First-principles data

| Formula | Space group | Theory | Result |
|---|---|---|---|
| RbNaZn2P2 | P-3m1 | r²SCAN | mass per unit volume 3.659 g/cm3; mean nearest-neighbour distance 2.671 Å; a-axis length 4.042 Å; lattice parameter c 9.660 Å; ⟨d⟩ from the P site to its 3 NNs 2.334 Å |
| Li4BaSr3P4 | #12 | GGA-PBEsol | mass per unit volume 3.416 g/cm3; mean nearest-neighbour distance 2.746 Å; a-axis length 17.83 Å; b-axis length 4.381 Å; lattice parameter c 7.590 Å; angle between the a and c axes of the conventional cell 115.2 degrees |